Calculated properties

- VF3 (C2/c): r2SCAN+U shifted to the HSE06 gap refractive index at 589 nm (nearly perpendicular to the bc plane) 1.66, refractive index at 589 nm (along b) 1.68, refractive index at 589 nm (at 7° from c) 1.72; vs experiment: VF3 (R-3c): refractive index 1.536 (at 589 nm, in the basal plane)
- CsSrVI6 (C2): r2SCAN+U+rVV10 shifted to the HSE06 gap refractive index at 589 nm (along c) 2.01, refractive index at 589 nm (along b) 2.04, refractive index at 589 nm (along a) 2.31
- Cs3TcN3 (C2/m): r2SCAN+rVV10 shifted to the HSE06 gap refractive index at 589 nm (at 25° from c) 2.20, refractive index at 589 nm (along b) 2.51, refractive index at 589 nm (at 40° from a) 2.84
- Au2MnMgO6 (C2/c): r2SCAN+U shifted to the HSE06 gap refractive index at 589 nm (along b) 2.40, refractive index at 589 nm (at 17° from c) 2.76, refractive index at 589 nm (at 25° from a) 3.07
- Mg4GeSe6 (Cc): r2SCAN+rVV10 shifted to the HSE06 gap refractive index at 589 nm (nearly perpendicular to the ab plane) 2.43, refractive index at 589 nm (along b) 2.48, refractive index at 589 nm (at 7° from a) 2.48
- olivine Mn2GeO4: r2SCAN+U shifted to the HSE06 gap refractive index at 589 nm (along a) 1.87, refractive index at 589 nm (along b) 1.90, refractive index at 589 nm (along c) 1.94; vs experiment: Mn2GeO4 (high-pressure form, orthorhombic, Pbam): refractive index 2.04 (mean index)
- Zn2PbK2Se4 (C2/m): r2SCAN+rVV10 shifted to the HSE06 gap refractive index at 589 nm (at 32° from c) 2.66, refractive index at 589 nm (along b) 2.70, refractive index at 589 nm (at 11° from a) 2.75
- CoCdSrF6 (P-31c): r2SCAN+U shifted to the HSE06 gap refractive index at 589 nm (across c) 1.50, refractive index at 589 nm (along c) 1.48
- IrAgS2 (P2_1/m): r2SCAN shifted to the HSE06 gap refractive index at 589 nm (along b) 3.66, refractive index at 589 nm (along a) 3.71, refractive index at 589 nm (perpendicular to the ab plane) 4.23
- LiLaW2O8 (P-1): r2SCAN shifted to the HSE06 gap refractive index at 589 nm (at 45° from a) 2.04, refractive index at 589 nm (at 21° from c) 2.08, refractive index at 589 nm (at 46° from a) 2.13
- CdSmCsSe3 (Cmcm): r2SCAN+rVV10 shifted to the HSE06 gap refractive index at 589 nm (along a) 2.51, refractive index at 589 nm (along b) 2.37, refractive index at 589 nm (along c) 2.52
- PdCuTlCl6 (C2): r2SCAN+rVV10 shifted to the HSE06 gap refractive index at 589 nm (at 43° from a) 2.56, refractive index at 589 nm (along b) 2.72, refractive index at 589 nm (at 39° from c) 3.09
- SnGa2NiO6 (R3): r2SCAN+U shifted to the HSE06 gap refractive index at 589 nm (across c) 2.02, refractive index at 589 nm (along c) 1.99
- Na2Mo4O13 (P-1): r2SCAN shifted to the HSE06 gap refractive index at 589 nm (at 47° from b) 2.17, refractive index at 589 nm (at 45° from c) 2.25, refractive index at 589 nm (at 44° from b) 2.26
- PaMn2YO8 (C2): r2SCAN+U shifted to the HSE06 gap refractive index at 589 nm (along b) 2.42, refractive index at 589 nm (at 63° from c) 2.46, refractive index at 589 nm (at 27° from a) 2.61
- C19H13N (P-1): r2SCAN+rVV10 shifted to the HSE06 gap refractive index at 589 nm (nearly perpendicular to the ac plane) 1.84, refractive index at 589 nm (at 6° from c) 2.13, refractive index at 589 nm (nearly perpendicular to the bc plane) 2.14